DFT (r2SCAN) run on VCoSi [No. 186], tungsten replacing vanadium (W_V), 1 out of 12 finished: N(E) within ~0.4 eV of EF = 0.492 states/eV per atom
WC run on Mg4Au3Cu [No. 166], palladium replacing gold (PdAu) (14-fold site), 1 out of 12 finished: N(E) within ~0.4 eV of EF = 0.275 states/eV per atom
SOGGA run on Ir2Ga [No. 10], neutral iridium vacancy (VIr) (next to 2 Ga and 10 Ir), supercell size: 24 atoms finished: N(E) within ~0.4 eV of EF = 0.647 states/eV per atom
vdW-DF run on K3ScTa2O9 [P-3m1], neutral Ta vacancy, 30-atom cell finished: N(E) within ~0.4 eV of EF = 0.538 states/eV per atom